Simulation summary

- tetragonal GaMn$_{6}$Ge in P4/mmm, No. 123, (100)-plane biaxial strain: -1%: DFT (PBEsol) electronic density of states near the Fermi level (within about 0.2 eV) 0.936 states/eV per atom, spin polarisation in the vicinity of the Fermi level -9.77 %, maximum local spin moment 2.789 μB, elastic strain energy 1.268 meV atom⁻¹, direction-averaged in-plane stress σ$_{ip}$ (positive for tension) -1.720 GPa